Simulation summary

gas-phase reaction Ni(dmap)2 → Ni(CH3NCH2CH(CH3)O)(dmap) + CH3, dmap: 1-dimethylamino-2-propoxide / r2SCAN-D4//PBE0-D3(BJ) (remark: not checked against measurements; a ground state's spin is unsure) / reaction enthalpy at 298 K 228.2 kJ/mol
gas-phase reaction CH3CHCH2 → CH2CH + CH3 / PBE0-D3(BJ) (remark: not checked against measurements) / reaction enthalpy at 298 K 417.9 kJ/mol / reaction entropy at 298 K and 1 bar 164 J/(mol K)
gas-phase reaction AlH3(NMe3) → AlH(NMe3) + H2 / PBE0-D3(BJ) (remark: not checked against measurements) / reaction enthalpy at 298 K 188.1 kJ/mol / reaction entropy at 298 K and 1 bar 137 J/(mol K)
gas-phase reaction Si(NMe2)3(NEtMe) → Si(NHMe)(NMe2)3 + C2H4 / ωB97M(2)//PBE0-D3(BJ) (remark: not checked against measurements) / reaction enthalpy at 298 K 83.8 kJ/mol
gas-phase reaction Rh(hfac)3 + NH3 → Rh(NH2)(hfac)2 + Hhfac, hfac: hexafluoroacetylacetonato / r2SCAN-D4//PBE0-D3(BJ) (remark: not checked against measurements) / reaction enthalpy at 298 K 161.4 kJ/mol
gas-phase reaction Rh(allyl)(chd) + H2 → RhH(chd) + propene, chd: 1,3-cyclohexadiene / r2SCAN-D4//PBE0-D3(BJ) (remark: not checked against measurements) / reaction enthalpy at 298 K 124.7 kJ/mol
gas-phase reaction Ga(NEtMe)3 + H2O → Ga(NEtMe)2(OH) + HNEtMe / PBE0-D3(BJ) (remark: not checked against measurements) / reaction enthalpy at 298 K -26.9 kJ/mol / reaction entropy at 298 K and 1 bar 43 J/(mol K)
gas-phase formation of MoO(SiHCl2)Cl3 and HCl from MoOCl4 and SiH2Cl2 by silylation / PW6B95-D3(BJ)//ωB97X-D3(BJ) (remark: not checked against measurements) / reaction enthalpy at 298 K 23.0 kJ/mol
gas-phase reaction Al(OMe)3 → AlH(OMe)2 + HCHO / ωB97M-V//PBE0-D3(BJ) (remark: not checked against measurements) / reaction enthalpy at 298 K 207.8 kJ/mol / Gibbs energy of reaction at 298 K and 1 bar 160 kJ/mol / Gibbs energy of reaction at 500 K and 1 bar 125 kJ/mol / Gibbs energy of reaction at 700 K and 1 bar 90 kJ/mol
gas-phase reaction TaH(OEt)4 → Ta(OEt)3 + EtOH / r2SCAN-D4//PBE0-D3(BJ) (remark: not checked against measurements) / reaction enthalpy at 298 K 274.9 kJ/mol
the gas-phase reaction Zr(N(CH3)2)3Cp → Zr(CH3NCH2)(N(CH3)2)Cp + HN(CH3)2 / rev-vdW-DF2//PBE0-D3(BJ) (remark: not checked against measurements) / reaction enthalpy at 298 K 198.8 kJ/mol
the gas-phase reaction AlH3(NEtMe2) + HF → AlH2F(NEtMe2) + H2 / PBE0-D3(BJ) / reaction enthalpy at 298 K -173.2 kJ/mol / reaction entropy at 298 K and 1 bar -25 J/(mol K)
gas-phase reaction MoOF → MoF + O / optB88-vdW//PBE0-D3(BJ) (remark: not checked against measurements) / reaction enthalpy at 298 K 691.2 kJ/mol
gas-phase reaction SiBr3Cl → SiBr2Cl + Br / rev-vdW-DF2//PBE0-D3(BJ) / reaction enthalpy at 298 K 350.5 kJ/mol
the gas-phase reaction Ir(MeCp)(chd) → Ir(MeCp) + chd, chd: 1,3-cyclohexadiene / r2SCAN-D4//PBE0-D3(BJ) (remark: not checked against measurements) / reaction enthalpy at 298 K 453.3 kJ/mol
the gas-phase reaction Al(CH3)ClI → Al(CH3)I + Cl / r2SCAN-D4//PBE0-D3(BJ) (remark: not checked against measurements) / reaction enthalpy at 298 K 481.3 kJ/mol
the gas-phase reaction Mn(hfac)2 + H2O → Mn(OH)(hfac) + Hhfac, hfac: hexafluoroacetylacetonato / ωB97M-V//PBE0-D3(BJ) (remark: not checked against measurements) / reaction enthalpy at 298 K 125.0 kJ/mol / Gibbs energy of reaction at 298 K and 1 bar 107 kJ/mol / Gibbs energy of reaction at 500 K and 1 bar 93 kJ/mol / Gibbs energy of reaction at 700 K and 1 bar 78 kJ/mol
gas-phase reaction MoCl5 + Si(NH2)4 → Mo(NHSi(NH2)3)Cl4 + HCl, second reactant: a molecular model of an amino group; surface modeled: silicon nitride / ωB97M-V//ωB97X-D3(BJ) (ωB97X-V for some structures) (remark: not checked against measurements; the new group bends back onto the metal, which a surface may not allow) / reaction enthalpy at 298 K -76.5 kJ/mol / Gibbs energy of reaction at 100 °C and 1 bar -63.9 kJ/mol / Gibbs energy of reaction at 200 °C and 1 bar -60.0 kJ/mol / Gibbs energy of reaction at 300 °C and 1 bar -56.0 kJ/mol / Gibbs energy of reaction at 400 °C and 1 bar -52.0 kJ/mol
gas-phase ligand exchange Pt(acac)2 + SiH2Cl2 → Pt(acac)Cl + SiH2ClOC(CH3)(CHC(CH3)(O)), acac: acetylacetonate / PW6B95-D3(BJ)//ωB97X-D3(BJ) (remark: not checked against measurements) / reaction enthalpy at 298 K 121.9 kJ/mol
the gas-phase reaction Ca(OiPr)2 → CaH(OiPr) + Me2CO / r2SCAN-D4//PBE0-D3(BJ) (remark: not checked against measurements) / reaction enthalpy at 298 K 215.2 kJ/mol
the gas-phase reaction SnH3(NEtMe) → SnH2 + HNEtMe / ωB97M(2)//PBE0-D3(BJ) (remark: not checked against measurements) / reaction enthalpy at 298 K 68.7 kJ/mol
gas-phase reaction SiH2I2 + HF → SiH2FI + HI / ωB97M-V//PBE0-D3(BJ) / reaction enthalpy at 298 K -54.8 kJ/mol / Gibbs energy of reaction at 298 K and 1 bar -57 kJ/mol / Gibbs energy of reaction at 500 K and 1 bar -59 kJ/mol / Gibbs energy of reaction at 700 K and 1 bar -61 kJ/mol
exchange reaction InF3(g) + BH3(g) → InHF2(g) + BH2F(g) / PBE0-D3(BJ)//ωB97X-D3(BJ) (remark: not checked against measurements) / reaction enthalpy at 298 K -137.6 kJ/mol
gas-phase reaction cyclo[CH(CH(CH3)2)CH2CH2CH(CH3)CH2CH2] → cyclo[CH(CH(CH3)2)CH2CH2CH(CH3)CHCH] + H2 / ωB97M(2)//PBE0-D3(BJ) (remark: not checked against measurements) / reaction enthalpy at 298 K 118.5 kJ/mol
the gas-phase reaction MoOCl4 + Si(OCH3)(OSiH3)3 → MoO(OSi(OSiH3)3)Cl3 + CH3Cl, second reactant: a molecular model of a methoxy group; surface modeled: silica / PBE0-D3(BJ)//ωB97X-D3(BJ) (remark: not checked against measurements; the new group bends back onto the metal, which a surface may not allow) / reaction enthalpy at 298 K -56.2 kJ/mol
exchange reaction AlCl3(g) + AlH3(g) → AlHCl2(g) + AlH2Cl(g) / CCSD(T)//ωB97X-D3(BJ) (remark: not checked against measurements) / reaction enthalpy at 298 K -17.4 kJ/mol
gas-phase reaction Zn(nPr)Cl → ZnHCl + propene / ωB97M(2)//PBE0-D3(BJ) (remark: not checked against measurements) / reaction enthalpy at 298 K 101.7 kJ/mol
exchange reaction ScBr3(g) + Al(CH3)2Cl(g) → ScBr2Cl(g) + Al(CH3)2Br(g) / r2SCAN-D4//ωB97X-D3(BJ) (remark: not checked against measurements) / reaction enthalpy at 298 K 2.2 kJ/mol
gas-phase reaction CHCCHCCF2 → CHCCHCCF + F / PBE0-D3(BJ) (remark: not checked against measurements) / reaction enthalpy at 298 K 445.2 kJ/mol / reaction entropy at 298 K and 1 bar 148 J/(mol K)
the gas-phase reaction B(OMe)3 + H2S → B(OMe)2(SH) + MeOH / CCSD(T)//PBE0-D3(BJ) (remark: not checked against measurements) / reaction enthalpy at 298 K 70.0 kJ/mol
formation of Ni(SiH3)2Cl2 from NiCl2 and Si2H6 by gas-phase oxidative addition / CCSD(T)//ωB97X-D3(BJ) (remark: the same calculation in ωB97M-V missed its lab check on transition metals' reaction enthalpies; a large T1 diagnostic) / reaction enthalpy at 298 K -65.9 kJ/mol
exchange reaction GeCl4(g) + Al(CH3)3(g) → GeCl3CH3(g) + Al(CH3)2Cl(g) / CCSD(T)//ωB97X-D3(BJ) (remark: not checked against measurements) / reaction enthalpy at 298 K -127.1 kJ/mol